DFT results

Calculations on Zr4CN3 (#123) with DFT (PBEsol) yield an electron-phonon-coupling-weighted log-average phonon energy of 33.9 meV, a London magnetic penetration depth of the defect-free crystal of 35 nm, an intrinsic coherence length ξ_0 of 125 nm, a superconducting gap anisotropy on the Fermi surface of 53 % and a product λ⟨ω²⟩ of EPC constant and mean square phonon frequency of 1137 meV².
With DFT (PBEsol), we obtain for Sr2Hg (#139) an electron-phonon-coupling-weighted log-average phonon energy of 7.0 meV and a product λ⟨ω²⟩ of EPC constant and mean square phonon frequency of 17 meV².
With r2SCAN+rVV10, we obtain for Sn3S2Cl2 (#166) a magnetization M of 0.0 μB per atom.
With DD-r2SCANH with spin-orbit coupling, we obtain for gamma-silver iodide a DD-r2SCANH minimum direct gap minus fundamental gap of 0.00 eV.